First-principles data

C31H16BF13N2 [P1] by r2SCAN+rVV10 shifted to the HSE06 gap -> real part of the refractive index at 589 nm with the electric field 31° off the b axis 1.69, n at 589 nm along the indicatrix axis 51° from the crystallographic c axis 2.14, n (λ = 589 nm, E at 35° to a) 5.12
NiC2N4H2 [Pnnm] by r2SCAN shifted to the HSE06 gap -> refractive index for 589 nm light polarised parallel to the a-axis 1.92, refractive index along the b axis at 589 nm 2.14, refractive index for 589 nm light polarised parallel to the c-axis 1.68
ZrCuAgSe3 [P21/m] by r2SCAN shifted to the HSE06 gap -> n (λ = 589 nm, E at 10° to a) 3.95, n at 589 nm along the indicatrix axis 25° from the crystallographic c axis 4.11, refractive index along the b axis at 589 nm 4.23
CrGaCoO4 [P4122] by r2SCAN+U shifted to the HSE06 gap -> RI at 589 nm (polarization ⊥ c) 2.10, refractive index for 589 nm light polarised parallel to the c-axis 2.13
CrP2O6 [C2/c] by r2SCAN+U shifted to the HSE06 gap -> n (λ = 589 nm, E at 45° to a) 1.60, refractive index along the b axis at 589 nm 1.61, n at 589 nm along the indicatrix axis 14° from the crystallographic c axis 1.63
C14H18Cl2N2O2Ti [Cc] by r2SCAN+rVV10 shifted to the HSE06 gap -> n at 589 nm along the indicatrix axis 41° from the crystallographic c axis 1.71, refractive index along the b axis at 589 nm 1.80, n (λ = 589 nm, E at 37° to a) 1.84
BiPtSbO6 [P-31c] by r2SCAN shifted to the HSE06 gap -> RI at 589 nm (polarization ⊥ c) 2.47, refractive index for 589 nm light polarised parallel to the c-axis 2.39
Sr3Na4P4 [Immm] by r2SCAN shifted to the HSE06 gap -> refractive index for 589 nm light polarised parallel to the a-axis 2.87, refractive index along the b axis at 589 nm 3.06, refractive index for 589 nm light polarised parallel to the c-axis 2.90
BiMg2H [Pnma] by r2SCAN shifted to the HSE06 gap with spin–orbit coupling -> refractive index for 589 nm light polarised parallel to the a-axis 5.14, refractive index along the b axis at 589 nm 4.50, refractive index for 589 nm light polarised parallel to the c-axis 4.57
Cd2BaSb2 [P-3m1] by r2SCAN+rVV10 shifted to the HSE06 gap -> RI at 589 nm (polarization ⊥ c) 4.63, refractive index for 589 nm light polarised parallel to the c-axis 5.08
TlCsIBr [R3m] by r2SCAN+rVV10 shifted to the HSE06 gap -> RI at 589 nm (polarization ⊥ c) 2.00, refractive index for 589 nm light polarised parallel to the c-axis 2.03
Au2PdF6 [P-1] by r2SCAN+rVV10 shifted to the HSE06 gap -> n (λ = 589 nm, E at 44° to a) 1.92, real part of the refractive index at 589 nm with the electric field 36° off the b axis 2.50, n at 589 nm along the indicatrix axis 32° from the crystallographic c axis 3.67
CaTe2O5 [Pbcn] by r2SCAN shifted to the HSE06 gap -> refractive index for 589 nm light polarised parallel to the a-axis 1.95, refractive index along the b axis at 589 nm 2.00, refractive index for 589 nm light polarised parallel to the c-axis 1.97
AgFr3F4 [Immm] by r2SCAN shifted to the HSE06 gap -> refractive index for 589 nm light polarised parallel to the a-axis 1.65, refractive index along the b axis at 589 nm 1.63, refractive index for 589 nm light polarised parallel to the c-axis 1.64
CaPb4Te5 [I4/mmm] by r2SCAN shifted to the HSE06 gap with spin–orbit coupling -> RI at 589 nm (polarization ⊥ c) 4.51, refractive index for 589 nm light polarised parallel to the c-axis 5.06
Li10N3At [P-6m2] by r2SCAN shifted to the HSE06 gap -> RI at 589 nm (polarization ⊥ c) 2.44, refractive index for 589 nm light polarised parallel to the c-axis 2.40
BeSiAsP [I212121] by r2SCAN shifted to the HSE06 gap -> refractive index for 589 nm light polarised parallel to the a-axis 3.23, refractive index along the b axis at 589 nm 3.23, refractive index for 589 nm light polarised parallel to the c-axis 3.24
CdAgBr3 [P21/m] by r2SCAN+rVV10 shifted to the HSE06 gap -> refractive index along the b axis at 589 nm 2.13, n (λ = 589 nm, E at 32° to a) 2.14, n at 589 nm along the indicatrix axis 43° from the crystallographic c axis 2.17
Cr2MnTlO8 [C2/m] by r2SCAN+U shifted to the HSE06 gap -> n (λ = 589 nm, E at 8° to a) 2.17, RI at 589 nm (close to the ab-plane normal) 2.27, refractive index along the b axis at 589 nm 2.31
Mn3SBr7 [P3] by r2SCAN+U+rVV10 shifted to the HSE06 gap -> RI at 589 nm (polarization ⊥ c) 1.18, refractive index for 589 nm light polarised parallel to the c-axis 1.24
BaPuO4(OH)·H2O [P-1] by r2SCAN shifted to the HSE06 gap -> real part of the refractive index at 589 nm with the electric field 57° off the b axis 1.81, real part of the refractive index at 589 nm with the electric field 37° off the b axis 1.99, n (λ = 589 nm, E at 18° to a) 2.07
alpha-PbGe4O9 by r2SCAN shifted to the HSE06 gap with spin–orbit coupling -> RI at 589 nm (polarization ⊥ c) 1.95, refractive index for 589 nm light polarised parallel to the c-axis 1.90; vs observed: PbGe4O9 (otjisumeite): refractive index 1.92 (single crystal, at 589 nm, least principal value), refractive index 1.943 (single crystal, at 589 nm, greatest principal value)
NaSrI3 [P-6] by r2SCAN shifted to the HSE06 gap with spin–orbit coupling -> RI at 589 nm (polarization ⊥ c) 1.85, refractive index for 589 nm light polarised parallel to the c-axis 1.93
C9H6BrClO [P21/c] by r2SCAN+rVV10 shifted to the HSE06 gap -> 589 nm index of refraction with vibration direction approximately normal to (100) 1.62, refractive index along the b axis at 589 nm 1.98, n at 589 nm along the indicatrix axis 3° from the crystallographic c axis 2.04